Simulation summary

compound & symmetry & case & theory & result & experimental value \\
\hline
HfZrNb$_{2}$Si$_{2}$ & I4mm & - & r²SCAN & lowest Γ-point phonon frequency excluding acoustic modes (imaginary reported as negative) 116.2 cm-1 & - \\
LiMn$_{3}$S$_{4}$F$_{2}$ & P-3m1 & +2% uniaxial deformation along [11-20], cell otherwise fixed & r2SCAN+rVV10 & total magnetic moment per atom 1.20 μB/atom & - \\
alpha-B & R-3m & +0.75% uniaxial strain along [11-20] & HSE06 & calculated smallest direct gap 2.574 eV & B (amorphous): smallest direct gap 1.38 eV (film, from spectral dependence of imaginary permittivity, optical constants) \\
CsRbNa$_{2}$Cd$_{2}$O$_{4}$ & Cm & - & r2SCAN+D3(BJ) & maximum phonon frequency at Γ (simulation cell) 495.4 cm-1; excess enthalpy over a mechanical mixture of C2/m CsNaCdO$_{2}$ and C2/m RbNaCdO$_{2}$ 2.710 meV/atom & - \\